Calculations on a neutral native lanthanum interstitial in monoclinic Zn9Ru2La3 (C2/m) (28-atom supercell, elemental reference states) with PBEsol yield a formation energy of 2.0 eV. With GAM, we obtain for a neutral germanium antisite on the gallium site in tetragonal GaFe5Ge2 (I4/mmm) (32-atom supercell, elemental reference states) (remark: doubtful: it includes the strain energy of another functional's geometry) a formation energy of 0.1 eV. With r2SCAN, we obtain for a neutral silver vacancy defect in tetragonal AgY3Mg2 (P4/mmm) (24-atom supercell, elemental reference states) a formation energy of 1.6 eV. With PBEsol, we obtain for a neutral iridium antisite on the titanium site in orthorhombic IrTi2CaO8 (Cmmm) (24-atom supercell, elemental reference states) a formation energy of 6.4 eV. With r2SCAN, we obtain for a neutral strontium vacancy defect in hexagonal Ga2Zn3Sr (P6/mmm) (36-atom supercell, elemental reference states) (remark: doubtful) a formation energy of 2.2 eV. Calculations on a neutral oxygen vacancy defect (next to 3 Ga and 1 Sc) in monoclinic Ga2Sc2GeO8 (C2/m) (26-atom supercell, elemental reference states) with PBEsol yield a formation energy of 4.9 eV. Calculations on a neutral Mg vacancy (14-fold site) in Mg3Ag7Ga2 (I4/mmm) (24-atom cell, from the pure elements) with BLYP (remark: doubtful: it includes the strain energy of another functional's geometry) yield a formation energy of 0.6 eV. Calculations on a neutral antimony vacancy defect in a sheet of InSbSe3 (20-atom supercell, elemental reference states) with PET-OMat-S (machine-learned potential) yield a formation energy of 2.1 eV. Calculations on a neutral tellurium antisite on the selenium site (site 2 of 4) in monoclinic SnPb6Se4Te3 (Cm) (42-atom supercell, elemental reference states) with PET-OMAD-S (machine-learned potential) yield a formation energy of 0.3 eV. With r2SCAN, we obtain for a neutral vanadium vacancy defect in tetragonal Al3Fe4V (P4/mmm) (32-atom supercell, elemental reference states) (remark: doubtful) a formation energy of 3.2 eV. Calculations on a neutral phosphorus antisite on the gallium site in rhombohedral Al4Ga3P7 (R3) (28-atom supercell, elemental reference states) with r2SCAN+D3(BJ)-ATM yield a formation energy of 3.1 eV. With r2SCAN, we obtain for a neutral barium antisite on the magnesium site in tetragonal GaInMg2Ba (I4mm) (25-atom supercell, elemental reference states) a formation energy of 1.2 eV.